When the La–Mg complex (La(Al)–Mg(Al)) in α-aluminum(III) oxide (charge 0, spin 1/2, about C1 symmetry, nucleus: Al with 6 O at 1.79 to 2.00 Å, 1.97 Å from the atom with the most spin) is calculated with DD-PBE0 on HSE06 geometries (remark: the isotropic part lacks core polarization), the ²⁷Al isotropic hyperfine coupling constant is -15.5 MHz and the ²⁷Al dipolar hyperfine coupling b (A_∥ = a_iso + 2b) is 0.55 MHz. We ran rev-vdW-DF2 on r²SCAN+rVV10 geometries on one Kr atom in amorphous Al3O3N (at one cell's bottleneck, in a ring of 6 Al, 3 N and 3 O atoms, centred 1.59 Å from the nearest atom of the undisturbed glass, closest contact Kr to Al 2.43 Å) (remark: not checked against measurements; a learned potential made the glass; bonds of the glass change; one of the path's saddles is unconfirmed, so the barrier may be too low; a lower path may be missing) and found that its permeation energy barrier ΔE_perm (top of the easiest pathway through the glass, with the free gas as zero) is 6.91 eV and its activation energy for diffusion, from the most stable site to the top of the easiest path through the glass is 5.16 eV. When a single O adatom on Ru(10-10) is calculated with transition-state theory on PBEsol (remark: the same calculation in r2SCAN+rVV10 missed its lab check on barriers), the adatom hop rate per path along the easy diffusion direction at 25 °C is 64000 s⁻¹, the adatom hop rate per path along the easy diffusion direction at 100 °C is 2.7e+06 s⁻¹, the adatom hop rate per path along the easy diffusion direction at 250 °C is 2e+08 s⁻¹ and the adatom hop rate per path along the easy diffusion direction at 400 °C is 2.1e+09 s⁻¹. When an O atom (bonded to 2 In and 1 Ga; 2.94 Å from the defect) at an O vacancy (charge +2; the missing O was bonded to 2 In and 1 Ga; nearest metals Ga at 2.0 Å, In at 2.0 Å, In at 2.5 Å, In at 3.4 Å and In at 3.4 Å) in a-In-Ga-O (cation ratio In:Ga = 2:1) is calculated with LAK on r²SCAN geometries (remark: such values missed their lab check; a learned potential made the glass), the NQCC C_Q for ¹⁷O is 4.55 MHz. We ran PBE0-D3(BJ) on r²SCAN+rVV10 geometries on the reaction In-O + NH3 → In-NH2 + H-O of one molecule with one In-O bond in amorphous In2O3 (at one 2.21 Å bond picked for a low transition state, with the attacked In bonded to 5 O, and the leaving O to 4 In at angles of 86°, 94° and 146° to the bond) (remark: a learned potential made the glass) and found that its theoretical gamma-point energy gap of the simulation cell before exposure to the molecule is 2.75 eV, its theoretical Γ-point band gap of the supercell in the pre-reaction complex is 2.85 eV, its theoretical gamma-point energy gap of the simulation cell at the TS geometry is 2.48 eV and its theoretical zone-centre energy gap of the cell at the product geometry is 2.72 eV. When interstitial Ru (Ru(i)) in magnesium aluminium oxide spinel (Δμ_i = 0 for all elements, relative to the elemental phases) is calculated with HSE06 (remark: a lower state may be missing; an unsure finite-size correction; a hybrid suits this metal reservoir poorly; not checked against measurements), the ΔE_f(q = +5) with the Fermi energy at the VBM is -4.63 eV. When nitrogen vacancy (V_N) in the vicinity of the HfO2/GaN(0001) interface (6.2 Å into the GaN from interface 2, the N face, (000-1), of GaN against HfO2, total charge +2, reaction: H in the N vacancy → the vacancy + H on a nearby anion) is calculated with r2SCAN (remark: one path at one site in one model; an end point may not be fully relaxed; a higher saddle may be missing; not checked against measurements), the activation energy of the forward reaction is 2.20 eV. We ran rev-vdW-DF2 with HSE06 band edges on interstitial H in galena (PbS) (space group Fm-3m) (with the pure elements as reservoirs) (remark: not checked against measurements) and found that its defect formation energy with E_F halfway between the VBM and CBM is 0.97 eV and its most stable charge state with the Fermi level at midgap is 1 e. We ran HSE06 ΔSCF on a Ge atom (bonded to 1 F at 1.75 Å, 1 Si at 2.45 Å and 2 Ge at 2.47 to 2.50 Å; bonded to the added F; 0.5 Å into the Si0.25Ge0.75 from the interface) at a Ge dangling bond (backed by two Ge and one Si) with added F (charge 0; 0.2 Å into the amorphous SiO2 from the interface) in a stack of SiO2/relaxed Si0.25Ge0.75(001) (remark: atoms' shifts narrowly missed their lab check; one small model of the interface; the alloy is an ordered stand-in) and found that its ΔBE(Ge 2p) vs. the interior average of defect-free Si0.25Ge0.75 is 0.83 eV. We ran ωB97M-V/SMD//B3LYP-D4 with 12 explicit outer waters on the loss of H⁺ from [Pt(NH3)3(H2O)]²⁺ to form [Pt(NH3)3(OH)]⁺ in aqueous solution (remark: this method missed its lab check; the method's mean absolute error on like measurements is 1.6 log units) and found that its pK_a at 25 °C is 1.6 and its ΔG°_rxn(25 °C) is 8.9 kJ mol⁻¹. When Pd2In (space group Pnma) (grain-boundary-free, perfectly rough surfaces (p = 0), orientationally averaged) is calculated with r²SCAN+SOC + a Boltzmann size-effect model (remark: not checked against measurements; its bulk resistivity comes from a calculation that missed its lab check), the resistivity of a 5 nm wide square wire at 295 K is 46.4 μΩ·cm, the resistivity of a 10 nm wide square wire at 295 K is 30.3 μΩ·cm, the resistivity of a 20 nm wide square wire at 295 K is 22.1 μΩ·cm and the resistivity of a 50 nm wide square wire at 295 K is 17.1 μΩ·cm. We ran rev-vdW-DF2 on Rh(acac)3* on Rh(211) with 5.6 Al* per nm² (1.78 nm² cell, acac: acetylacetonate) (remark: this method missed its lab check on clean surfaces) and found that its energy of adsorption (negative = exothermic) is -2.95 eV and its ΔΔE_ads vs. clean surface (positive = weaker binding) is -0.13 eV. We ran HSE06 on r²SCAN geometries on a Ga atom (bonded to 4 O; 3.78 Å from the defect) at an O vacancy (charge 0; the missing O was bonded to 1 Ga and 2 Zn; nearest metals Ga at 1.4 Å, Zn at 1.5 Å, Zn at 1.8 Å, Ga at 3.3 Å and Ga at 3.4 Å) in a-Ga-Zn-O (cation ratio Ga:Zn = 1:1) (remark: such values missed their lab check; a learned potential made the glass) and found that its ⁷¹Ga quadrupolar coupling constant C_Q is -17.1 MHz. When an O atom (neighbours Zn at 1.95 Å (which has 4 O), Zn at 1.99 Å (4 O), In at 2.14 Å (5 O), In at 2.52 Å (6 O); 3.9 Å from the defect) at an O vacancy (charge +2; the missing O was bonded to 4 In; nearest metals In at 2.3 Å, In at 2.4 Å, In at 2.5 Å, In at 2.8 Å and Zn at 3.4 Å) in a-In-Zn-O (cation ratio In:Zn = 2:1) (spectrum broadened by 1 eV, photon energies calibrated using the experimental ZnO peak) is calculated with r²SCAN with half a core hole (remark: not checked against measurements; a learned potential made the glass), the maximum cross-section σ_max of the 1st of 3 O K-edge absorption peaks is 1.05 Mb, the maximum cross-section σ_max of O K-edge absorption peak 2 of 3 is 0.97 Mb and the absolute height of the 3rd of 3 oxygen K-edge absorption peaks is 0.51 Mb. When tetragonal (P42/nmc) HfO2 with Y on 6.25% of the cation sites and P on 6.25% of the cation sites (stress-free, one quasi-random Hf28Y2P2O64 cell) is calculated with HSE06 (remark: not checked against measurements; the tetragonal cell is distorted, and is tetragonal only on average), the shortest lattice parameter of the pseudocubic cell is 5.075 Å, the median of the three pseudocubic lattice parameters is 5.108 Å and the longest edge of the pseudocubic cell is 5.186 Å. We ran optB88-vdW on rev-vdW-DF2 geometries on an ordered monolayer of the carboxylic acid C8H8O2 (R-COOH → RCOO* + ½ H2, R = benzyl) on bare (111)-oriented platinum surface (coverage 5 molecules nm⁻², 2 per surface cell) (remark: this kind of calculation missed its lab check; such changes were mostly too negative; noisy by about 0.05 eV) and found that its work-function modification Δϕ due to the coating is -1.90 eV. We ran r²SCAN on HSE06 geometries on the Ca–Sc complex (Ca(Al)–Sc(Al)) in w-aluminium nitride (charge 0, spin 1/2, about C1 symmetry, nucleus: Ca with 4 N at 2.18 to 2.23 Å, part of the defect, 2.23 Å from the atom with the most spin) and found that its ⁴³Ca quadrupolar coupling constant C_Q is -3.60 MHz and its N↑ − N↓ in the atom's Voronoi cell is 0.046 electrons. We ran r²SCAN+rVV10 on r²SCAN geometries on one impact of a neutral 35 eV Ar atom on Mo(110)-(2×1)-O, 0.5 ML O in threefold hollow sites (0° incidence (along the normal), aimed 0.1 Å from the top Mo atom, passing an O 1.1 Å above the top at 1.77 Å and another O 1.1 Å above the top at 1.78 Å, slab temperature 0 K) (remark: not checked against measurements; one trajectory, not a mean) and found that its post-impact energy of the relaxed slab and all species leaving it, kinetic energy excluded, with respect to the original slab and the isolated projectile is 0.43 eV. When the Fe–S complex (Fe(Ga)–S(O)) in monoclinic gallium sesquioxide (charge state 0, S = 5/2, at the O site coordinated by 3 Ga (mean bond length 1.91 Å) and the Ga site coordinated by 6 O (mean bond length 2.00 Å), approximately C1 symmetry) is calculated with r²SCAN on HSE06 geometries, the total spin population on the Fe atoms is 4.13 electrons, the total spin population on the Ga atoms is 0.05 electrons, the total spin population on the O atoms is 0.66 electrons and the total spin population on the S atoms is 0.15 electrons. When V_O near the a-La2O3/a-HfO2 interface (0.5 Å into the amorphous La2O3 from interface 1, total charge +2, reaction: among the atoms of H in the O vacancy + H on a nearby anion, a step that breaks La-O, La-O, La-O, La-O, La-H, Hf-O, Hf-H and O-H and forms La-H, La-O, La-O, La-O, La-H, La-H, O-H, Hf-O and Hf-H) is calculated with r²SCAN + transition-state theory with a kT/h prefactor (remark: one path at one site in one model; a more direct path may be much lower; may include a change elsewhere in the stack; not checked against measurements), the log10 of the ZPE-corrected reverse rate constant in s⁻¹ at 125 °C is 1.5 and the log10 of the ZPE-corrected reverse rate constant in s⁻¹ at 400 °C is 6.4. When an O atom (in C4H10AlO; bonded to C and Al) of the adsorbed product of the step Si-H* + AlMe2(OiPr) → Si-AlMe(OiPr)* + CH4 on Si0.5Ge0.5(100)-2×1 with 1 ML of H (one on every dimer atom) (adsorbate coverage of 0.82 per nm²) is calculated with HSE06 ΔSCF on r²SCAN+rVV10 geometries (remark: not checked against measurements; one random arrangement of the alloy; the product may have lower forms), the O 1s binding energy shift relative to O bonded to C and Al in gas-phase AlMe2(OiPr) is -1.07 eV. When an O atom (neighbours Ga at 1.82 Å (which has 4 O), Ga at 1.90 Å (3 O), Zn at 1.97 Å (4 O); 2.62 Å from the defect) at an O vacancy holding one H (charge +1; as H on metal; the missing O was bonded to 1 Ga and 2 Zn; nearest metals Zn at 1.8 Å, Ga at 1.8 Å, Ga at 2.8 Å, Zn at 2.9 Å and Zn at 3.4 Å) in amorphous indium gallium zinc oxide with an atomic ratio of In:Ga:Zn = 1:3:6 is calculated with LAK on r²SCAN geometries (remark: such values missed their lab check; a learned potential made the glass), the NQCC C_Q for ¹⁷O is 4.24 MHz and the quadrupole asymmetry parameter η is 0.11. When Nb on Si's site in 4H-SiC (space group P63mc) (4H polytype, quasi-cubic (k) Si site, charge -1, 2 unpaired electrons, no free-carrier scattering, 1e20 defects/cm³) is calculated with HSE06 (partly with r²SCAN force constants) + T-matrix and Boltzmann transport (remark: the same calculation in r2SCAN missed its lab check on dopants that give free carriers; the defect's scattering is probably a little low; leaves out scattering by the defect's spin or reorientation; rough, as its electronic state depends on the k-points), the mean phonon scattering rate at 2 THz due solely to defect-induced IFC changes is 0.24 ns⁻¹, the mean phonon scattering rate at 3 THz due solely to defect-induced IFC changes is 1.3 ns⁻¹, the mean phonon scattering rate at 4 THz due solely to defect-induced IFC changes is 5.3 ns⁻¹, the mean phonon scattering rate at 6 THz due solely to defect-induced IFC changes is 120 ns⁻¹, the mean phonon scattering rate at 8 THz due solely to defect-induced IFC changes is 130 ns⁻¹ and the mean phonon scattering rate at 12 THz due solely to defect-induced IFC changes is 72 ns⁻¹. When tetragonal (P42/nmc) HfO2 with Li on 6.25% of the cation sites and compensating vacancies on 4.69% of the O sites (stress-free, one quasi-random Hf30Li2O61 cell) is calculated with r2SCAN (remark: the same calculation in r2SCAN+rVV10 missed its lab check; the tetragonal cell is distorted, and is tetragonal only on average), the energy difference from the polar Pca2_1 phase, E − E(Pca2_1) is -28.7 meV per formula unit.